r2SCAN+rVV10 run on bare TiN(100) slab, inhibitor layer of acetone (bound by acetone → C3H5O* + ½ H2), supercell area of 1.78 nm² (remark: this method missed its lab check on layers' densities and losses) finished: differential adsorption reaction energy per molecule, 0 → 0.6 molecules/nm² (negative = exothermic) = -1.38 eV